First-principles data

crystal  symmetry  method  result  experiment
ZnInGa3  #107  r2SCAN  energy above the convex hull of competing phases 52 meV per atom; total density of states (TDOS) at EF 0.33 per eV per atom  -
V2O5  #62  r2SCAN+rVV10  ρ 3.49 g cm⁻³; energy above the convex hull of competing phases 26 meV per atom; cohesive energy 5.93 eV/atom  V2O5 (Pmmn): cohesive energy 5.6292 eV per atom (0 K); V2O5 (orthorhombic, Pmmn): density 3.352 g/cm³ (298 K)
Al(N3)Cl2  #12  r2SCAN+rVV10  ΔEf -0.75 eV/atom  -
C11b ReSi2  -  r2SCAN  ΔEf -0.15 eV/atom  formation enthalpy -90.4 kJ/mol, or -0.312 eV/atom (tetragonal, 298 K, uncertainty 31.4 kJ/mol)
Hf2ZrSb  #82  r2SCAN  magnetization M 0.00 μB per atom  -
InAlTe2  R3m  r2SCAN  electron band mass 0.29 m0  -
Li25Lu6Ir5  #123  r2SCAN  ρ 4.90 g cm⁻³; energy above the convex hull of competing phases 19 meV per atom; cohesive energy 3.09 eV/atom; total density of states (TDOS) at EF 0.43 per eV per atom  -
Li4CdP2  #160  r2SCAN+rVV10 with independent particles and r2SCAN+rVV10's gap, where absorption reaches 1 per μm  absorption onset (α = 1 μm⁻¹) 1.67 eV  -